{"compound": "O diffusing outward at the Rh(111) surface", "system": "O coverage 10.6 nm⁻² (6 per cell), least strongly bound atom, lowest-energy site at depth 2.15–4.3 Å → lowest-energy subsurface site at depth ≤ 2.15 Å, others stay on the surface", "method": "BEEF-vdW on rescaled rev-vdW-DF2 geometries", "remark": "not checked against measurements", "E_a (overall, without ZPE) [eV]": 1.35}
{"compound": "an isolated pair of neutral Ti and Cr atoms", "system": "lowest electronic state found, head-on collision, by centre-of-mass energy", "method": "scalar-relativistic ωB97M-V", "remark": "not checked against measurements", "closest-approach distance at 1 eV [Å]": 1.614, "closest-approach distance at 3 eV [Å]": 1.464, "closest-approach distance at 10 eV [Å]": 1.288, "closest-approach distance at 30 eV [Å]": 1.105, "closest-approach distance at 100 eV [Å]": 0.882, "closest-approach distance at 300 eV [Å]": 0.690}
{"compound": "the reaction CH3CH* → CH3* + CH* on Si-terminated IrSi(011) (axes b < a < c)", "method": "RPBE//rev-vdW-DF2", "remark": "not checked against measurements", "reaction energy E_rxn, non-interacting separate adsorbates [eV]": 0.35}
{"compound": "cubic AlSc", "space_group": "Pm3̄m", "system": "point defect Al_Sc", "method": "PBEsol + dilute-defect thermodynamics", "remark": "not checked against measurements", "low-temperature effective formation energy at exact stoichiometry [eV]": 1.15}
{"compound": "D022 Al3Ti(112) with one adsorbed Cl atom per cell", "system": "slab cell with in-plane area A = 110 Å^2", "method": "LAK + Boltzmann transport", "remark": "the same calculation in r2SCAN missed its lab check on pure metals", "non-specularity 1 − p of electron scattering (0 if specular)": 0.879, "resistivity size-effect coefficient per surface, Δρ × t, thick-film limit, average over current directions [μΩ cm nm]": 22.21, "resistivity increase due to surface scattering times film thickness, per surface, for thick films carrying current along [111̄] [μΩ cm nm]": 26.19, "resistivity increase due to surface scattering times film thickness, per surface, for thick films carrying current along [11̄0] [μΩ cm nm]": 18.23, "per-defect diffuse scattering cross section [Å²]": 20.8, "Δ(ρt) relative to the clean surface, per defect per nm² [μΩ cm nm]": 5.25}
{"compound": "the reaction Mo(NH2)(OH)* → Mo(H2O)(NH)* on Mo/N-terminated β-Mo2N(001)", "method": "RPBE//rev-vdW-DF2", "remark": "the program warned about an electronic state", "reaction barrier measured from the adsorbed reactant [eV]": 1.86}
{"compound": "amorphous InGaZnO4", "system": "H atom (neighbours Zn at 1.71 Å (which has 3 O), In at 1.91 Å (4 O); nearest O at 2.50 and 2.57 Å) at an O vacancy holding one H (charge 0; as H on metal; the missing O was bonded to 3 In and 1 Zn; nearest metals In at 2.1 Å, Zn at 2.3 Å, In at 2.5 Å, In at 2.8 Å and Ga at 3.0 Å)", "method": "r²SCAN", "remark": "not checked against measurements; a learned potential made the glass; this form is never the stable one in HSE06", "A_iso(¹H) [MHz]": 4.9, "¹H hyperfine interaction along the principal axis of weakest coupling [MHz]": 4.2, "A_mid(¹H) (hyperfine principal value of intermediate magnitude) [MHz]": 4.4, "¹H HFCC (largest-magnitude principal component) [MHz]": 6.2}
{"compound": "RuAl", "space_group": "Pm-3m", "system": "free-standing 0.42 nm thick (110) film, 2 atomic layers, 300 K, current along [001]", "method": "PBEsol on rescaled r2SCAN geometries", "remark": "not checked against measurements", "width-normalised Sharvin conductance G_Sh/W [G₀/nm]": 5.06, "ballistic Landauer conductance per cross-sectional area G/A [×10¹⁵ S/m²]": 0.931, "specific ballistic conductance (G/A) divided by its bulk value": 0.727, "conductivity relative to bulk at the same constant relaxation time": 0.495}
{"compound": "gas-phase reaction BH2(iPr) → BH3 + propene", "method": "r2SCAN-D4//PBE0-D3(BJ)", "remark": "the same calculation in ωB97M-V missed its lab check; the saddle lies below the separated products", "one-step enthalpy of the transition state relative to the reactants at 298 K [kJ/mol]": 59.1}
{"compound": "amorphous indium gallium zinc oxide with an atomic ratio of In:Ga:Zn = 5:1:6", "system": "Zn atom (bonded to 5 O; 3.89 Å from the defect) at an O vacancy holding one H (charge -1; as H on metal; the missing O was bonded to 4 In; nearest metals In at 1.7 Å, In at 2.2 Å, In at 2.3 Å, In at 2.6 Å and In at 3.7 Å)", "method": "LAK on r2SCAN geometries", "remark": "such values missed their lab check; a learned potential made the glass; it may ionize in a larger cell; metals trap two of the electrons, and in HSE06 such forms are almost never as stable as charge +1", "⁶⁷Zn C_Q [MHz]": -8.4}
{"compound": "the intermediate in the aqueous oxidation of the Si-Si bond of SiH-Si across the dimer of a nine-atom cage cut from Si(100) and capped with H (a cluster model of silicon) by HO2⁻", "system": "3 further explicit waters, etchant at 1 mol/L, multistep oxidation; at this point: with the bond whole", "method": "B3LYP-D4/C-PCM", "silicon–silicon separation along the bond to the leaving group [Å]": 2.404}
{"compound": "loss of H⁻ from CHClI on gas-phase electron attachment to leave neutral CClI", "method": "PBE0-D3(BJ)//ωB97X-D3(BJ)", "remark": "not checked against measurements", "thermodynamic threshold (T = 0 K) [eV]": 3.29}
{"compound": "second intermediate in the aqueous cleavage of the Si-N bond of Si(OH)3-NHSiH3 (a cluster model of silicon nitride) by water (helped by H2PO4⁻)", "system": "3 further explicit waters, etchant at 1 mol/L, associative path; at this point: adduct", "method": "ωB97M-V/SMD//B3LYP-D4", "Wiberg index of the scissile Si–N bond to the leaving group": 0.37, "charge of the central Si in Knizia's intrinsic atomic orbital scheme [e]": 1.85, "IAO charge on the leaving N [e]": -0.94}
{"compound": "zinc-blende CSi", "system": "point defect Rh_Si", "method": "r2SCAN with HSE06 band edges", "remark": "a further charge may be stable", "most positive stable charge [e]": 1, "lowest stable charge state q [e]": 0.00}
{"compound": "amorphous gallium zinc oxide with an atomic Ga:Zn ratio of 1:1", "system": "O vacancy (charge +1; the missing O was bonded to 1 Ga and 2 Zn; nearest metals Ga at 1.6 Å, Zn at 1.6 Å, Zn at 2.5 Å, Ga at 3.3 Å and Ga at 3.3 Å)", "method": "HSE06 on r2SCAN geometries", "remark": "not checked against measurements; a learned potential made the glass; this form is never the stable one in HSE06", "root-mean-square width of the entire electron spin resonance spectrum arising from indium, gallium and hydrogen hyperfine interactions [mT]": 53.9, "standard deviation σ of the entire In, Ga and H hyperfine pattern in ESR after removing the nucleus with the largest contribution [mT]": 2.6, "PR_spin (fraction of cell, ≈160 atoms)": 0.041}
{"compound": "Si", "system": "Mnᵢ–Ga_Si pair, ground-state configuration in each charge state", "method": "HSE", "lowest principal value of the force dipole tensor at defect charge q = 0 (positive when it dilates the crystal) [eV]": 4.9, "P_2 (q = 0), elastic dipole tensor eigenvalue with P_1 ≤ P_2 ≤ P_3 (positive for expansion) [eV]": 6.3, "largest principal value of the elastic dipole tensor in charge state 0 (positive for lattice expansion) [eV]": 6.6}
{"compound": "gaseous Mg(OtBu)2", "method": "PBE0-D3(BJ)", "d(Mg-O), centre to ligand [Å]": 1.758, "intrinsic atomic orbital partial charge on the central magnesium [e]": 1.75, "QTAIM atomic charge q(Mg) at the central atom [e]": 1.77}
{"compound": "organosilicate glass (SiCOH) with 25% of its bridges as Si-CH₂-Si (Si₃₂C₁₆O₄₈H₃₂ model)", "system": "one CH4 molecule, lowest-energy solute site in one amorphous cell, centred 2.9 Å from the nearest atom of the solute-free host, minimum solute–host separation r(H–H) = 2.57 Å", "method": "r2SCAN+rVV10", "remark": "not checked against measurements; the glass is a bond-switching model", "gas insertion energy E_ins (w.r.t. the free gas, negative for binding) [eV]": -0.31, "zero-point energy (ZPE) contribution to the energy of solution [eV]": 0.03}
{"compound": "Al-terminated θ-CuAl2(101) with a flat, clean surface", "system": "terminated with the top layer 0.34 Å above the next ((Cu)) layer, (1×1) surface cell", "method": "r²SCAN", "remark": "not checked against measurements", "probability of electron reflection into another band": 0.35}
{"compound": "the aqueous oxidation of the Si-Si bond of SiH-Si at a corner of a ten-atom cage cut from silicon and capped with H, as on a (111) face (a cluster model of silicon) by HO2⁻", "system": "3 further explicit waters, etchant at 1 mol/L, multistep oxidation", "method": "r2SCAN-D4/SMD//B3LYP-D4", "remark": "this method missed its lab check", "reactant-complex free energy at 25 °C, referenced to the free reactants [kJ/mol]": 28.1, "relative Gibbs energy of TS1 (Si-O formation, 25 °C, separated reactants taken as zero) [kJ/mol]": 33.7, "free energy of the intermediate before bond cleavage with respect to the isolated reactants at 25 °C [kJ/mol]": 12.1, "ΔG(TS2) vs. separated reactants (Si–O forming, Si–Si and O–O breaking, 25 °C) [kJ/mol]": 17.2, "product-complex free energy at 25 °C, referenced to the free reactants [kJ/mol]": -455.1}
{"compound": "amorphous In-Ga oxide (In:Ga = 3:1)", "system": "Ga atom (neighbours O at 1.81, 1.84 and 1.85 Å; H at 1.58 Å; nearest metal In at 3.01 Å; 1.58 Å from the defect) at an O vacancy holding two H (charge +2; as one H on metal and a hydroxyl; the missing O was bonded to 1 In and 2 Ga; nearest metals Ga at 1.7 Å, Ga at 2.2 Å, In at 2.4 Å, In at 3.2 Å and Ga at 3.4 Å)", "method": "HSE06 on r2SCAN geometries", "remark": "such values missed their lab check; a learned potential made the glass; includes a lasting rearrangement of the glass", "gallium-71 quadrupolar coupling C_Q [MHz]": -12.0, "η_Q": 0.81}
{"compound": "the reaction NbF5(g) + 13/4 SiH2Cl2(g) → NbSi2(s) + 5/4 SiF4(g) + 13/2 HCl(g)", "method": "r2SCAN+rVV10//rev-vdW-DF2", "remark": "this method missed its lab check, putting depositions too far uphill", "reaction energy (electronic) [eV]": 1.43, "reaction free energy at 200 °C with each gas at 1 bar [eV]": -0.42, "reaction free energy at 300 °C with each gas at 1 bar [eV]": -0.78, "reaction free energy at 400 °C with each gas at 1 bar [eV]": -1.15}
{"compound": "Mo(C₆H₆)⁻ formation through loss of neutral C₆H₆ in DEA to gaseous Mo(C₆H₆)₂", "method": "r2SCAN-D4//ωB97X-D3(BJ)", "remark": "not checked against measurements", "thermodynamic threshold (T = 0 K) [eV]": 2.94}
{"compound": "atomic Cl adsorbed on Si-terminated Mo5Si3(110)", "method": "optB88-vdW//rev-vdW-DF2", "remark": "the same calculation in rev-vdW-DF2 missed its lab check on binding energies", "ΔG of adsorption at 200 °C and a pressure of 10 Pa, harmonic adsorbate model [eV]": -2.85, "ΔG of adsorption at 300 °C and a pressure of 10 Pa, harmonic adsorbate model [eV]": -2.64, "ΔG of adsorption at 400 °C and a pressure of 10 Pa, harmonic adsorbate model [eV]": -2.44}